Calculated properties

Q: What does DFT (r2SCAN) give for a (010)-cut slab of Ti₃V₂C₅ (about 8 Å thick, with Cr for the outermost Ti)?
A: The magnetization M is 0.24 μB/atom.

Task: estimate the rMS-RPBEl result for the point defect Au(W) in omega-WB₂ (25% Au).
Answer: electronic density of states near the Fermi level (within about 0.4 eV) 0.266 states/eV per atom

Task: estimate the hybrid DFT (HSE06) result for the (110) surface of RaO (space group Fm-3m) (10.0 Å film).
Answer: E_vac − E_CBM 1.19 eV

Q: What does DFT (r2SCAN) give for the point defect V(Mg)[0] (12-fold site) in SrMg₆Au₄ (space group P6̄m2) (33-atom cell)?
A: The mean outward displacement of first-shell atoms from the defect site is -0.027 Å and the largest atomic shift in the host crystal is 0.186 Å.